Calculated properties

compound	space group	method	remark	result
NaInCl4	I-4	PBEsol	doubtful: two programs disagree under PBEsol	softest optical mode frequency at q = 0 (negative if unstable) 40.41 cm^-1
AuInTe2	I-42m	PBEsol	-	bulk modulus B0 19 GPa
MgZn4S5	I-4m2	r2SCAN	-	D_calc 3.674 g/cm³; mean nearest-neighbour distance 2.349 angstrom; unit-cell parameter a 3.845 angstrom; lattice parameter c 27.28 angstrom; average distance from the S site to its 4 nearest neighbors 2.358 angstrom
Sc2PdAu3	P4mm	r²SCAN+SOC	-	E_f -0.9 eV atom⁻¹